Compound; Symmetry; System; Theory; Result
NbPt12Zn3; P4/mmm; cobalt dopant on a platinum site (Co_Pt) (site 2 of 5), 1 out of 24; DFT (r2SCAN); "unit cell dimension a 3.930 Å; unit-cell parameter c 15.44 Å; average distance from the dopant site to its 12 nearest neighbors 2.718 Å; volume change per atom -0.528 %"
Hf2VN2; C2/m; -; SevenNet-0 (machine-learned potential); Debye temperature from elastic constants 343.0 K
CsInBr2; C2/c; neutral bromine vacancy (V_Br), relative to the pure elements, supercell of 32 atoms; DFT-PBEsol; formation enthalpy 3.21 eV
SrPd4Al8; C2/m; neutral Pd-on-Al antisite (10-fold site), 26-atom cell; hybrid DFT (HSE06); DOS within ~0.4 eV of E_F 0.282 states/eV per atom
CdHgSSe; Cm; -; hybrid DFT (HSE06); "calculated max. energy gap near E_F 0.808 eV; calculated electronic gap between occupied and empty levels 0.808 eV"
MnFe4Pt3Ni2; C2/m; copper dopant on a nickel site (Cu_Ni), 1 out of 6; DFT (r2SCAN); substitutional energy 0.35 eV
Ti2InS; R-3m; zirconium dopant on a titanium site (Zr_Ti), 1 out of 14; DFT (r2SCAN); substitutional energy -0.25 eV
SrPd2ZnAl; I-4m2; (100) surface, 8.3 Å film; rev-vdW-DF2; work function 3.88 eV